DFT results

PBEsol on r²SCAN geometries gives Ge migration by the vacancy mechanism in Mo2C in Pbcn (on Mo's site, paired with a vacancy of Mo, axes a < c < b) (remark: the same calculation in r2SCAN missed its lab check) an Ea for diffusion at constant cv of 2.43 eV. optB86b-vdW on r²SCAN geometries predicts that Cd migration by the vacancy mechanism in ZrSi2 in Cmcm (on Si's site, paired with a vacancy of Si, axes c < a < b) (remark: the same calculation in r2SCAN missed its lab check) has an Ea for diffusion at constant cv of 1.20 eV.